Calculated properties

## amorphous phase of In-Ga-Zn-O with 2:3:1 cation stoichiometry, Ga atom (bonded to 4 O; 3.45 Å from the defect) at interstitial H (charge -1; as H on metal; nearest metals In at 2.0 Å, In at 2.0 Å, Ga at 2.6 Å, Zn at 3.2 Å and In at 3.3 Å)
r2SCAN results
remark: such values missed their lab check; a learned potential made the glass; usually not the lowest form at this charge
⁷¹Ga quadrupolar coupling constant C_Q: 9.6 MHz
electric-field-gradient (EFG) asymmetry η: 0.74

## non-crystalline Ga-Zn oxide of metal composition Ga:Zn = 2:1, Ga atom (with a share of the trapped electrons; neighbours O at 1.88, 1.89 and 2.01 Å; nearest metal Zn at 2.39 Å; 3.34 Å from the defect) at interstitial H (charge -1; as a hydroxyl; nearest metals Ga at 2.5 Å, Zn at 2.6 Å, Ga at 2.7 Å, Zn at 2.7 Å and Zn at 2.9 Å)
HSE06 on r2SCAN geometries results
remark: such values missed their lab check; a learned potential made the glass; metals trap two of the electrons; includes a lasting rearrangement of the glass
⁷¹Ga quadrupolar coupling constant C_Q: -32.2 MHz
electric-field-gradient (EFG) asymmetry η: 0.50

## InGaZnO4 (amorphous), Ga atom (bonded to 5 O; 3.89 Å from the defect) at an O vacancy with one H 2.7 Å away (charge -1; as H on metal; the missing O was bonded to 1 In and 3 Zn; the metals nearest to the vacant site are In at 1.4 Å, Zn at 2.2 Å, Zn at 2.4 Å, Zn at 3.0 Å and In at 3.2 Å)
r2SCAN results
remark: such values missed their lab check; a learned potential made the glass; metals trap two of the electrons, and in HSE06 such forms are almost never as stable as charge +1; includes a lasting rearrangement of the glass
⁷¹Ga quadrupolar coupling constant C_Q: 9.7 MHz
electric-field-gradient (EFG) asymmetry η: 0.61

## non-crystalline Ga-Zn oxide of metal composition Ga:Zn = 5:1, Ga atom (bonded to 5 O; to 4 O without the defect; 2.71 Å from the defect) at interstitial H (charge -1; as a hydroxyl; nearest metals Zn at 2.3 Å, Ga at 2.3 Å, Ga at 2.4 Å, Ga at 2.7 Å and Ga at 3.0 Å)
LAK on r2SCAN geometries results
remark: such values missed their lab check; a learned potential made the glass; metals trap two of the electrons; includes a lasting rearrangement of the glass
⁷¹Ga quadrupolar coupling constant C_Q: -21.6 MHz

## amorphous phase of In-Ga-Zn-O with 2:1:3 cation stoichiometry, Ga atom (bonded to 4 O at 1.83 to 1.94 Å), pristine, quenched model 5
r2SCAN with semicore states results
remark: such values missed their lab check; a learned potential made the glass
⁷¹Ga quadrupolar coupling constant C_Q: 18.4 MHz

## amorphous phase of In-Ga-Zn-O with 5:1:3 cation stoichiometry, Ga atom (bonded to 4 O; to 5 O without the defect; 3.56 Å from the defect) at an O vacancy holding one H (charge -1; as H on metal; the missing O was bonded to 2 In and 2 Zn; nearest metals In at 1.6 Å, In at 2.0 Å, Zn at 2.1 Å, Zn at 3.2 Å and Zn at 3.5 Å)
LAK on r2SCAN geometries results
remark: such values missed their lab check; a learned potential made the glass; metals trap two of the electrons, and in HSE06 such forms are almost never as stable as charge +1
⁷¹Ga quadrupolar coupling constant C_Q: 11.1 MHz

## amorphous phase of In-Ga-Zn-O with 1:2:1 cation stoichiometry, Ga atom (bonded to 4 O; 2.57 Å from the defect) at an O vacancy holding one H (charge +1; as H on metal; the missing O was bonded to 1 In and 2 Ga; nearest metals Ga at 1.6 Å, Ga at 2.8 Å, In at 2.8 Å, In at 2.9 Å and Zn at 3.2 Å)
r2SCAN results
remark: such values missed their lab check; a learned potential made the glass
⁷¹Ga quadrupolar coupling constant C_Q: 26.2 MHz
electric-field-gradient (EFG) asymmetry η: 0.85

## amorphous In-Ga oxide (In:Ga = 1:5), Ga atom (bonded to 4 O at 1.83 to 1.95 Å), defect-free, quenched sample 7
LAK on r2SCAN geometries results
remark: such values missed their lab check; a learned potential made the glass
⁷¹Ga quadrupolar coupling constant C_Q: 26.0 MHz